monoclinic HfO2, substitutional Mg on the Hf site complexed with substitutional W on the Hf site, energetically preferred configuration in each charge state / DD-r²SCAN (remark: not checked against measurements) / relaxation volume in charge state -1 with the Fermi level at the valence band maximum: -3.3 Å3 / relaxation volume ΔV_rel of the -1 charge state, Fermi energy at the conduction band edge: -4.6 Å3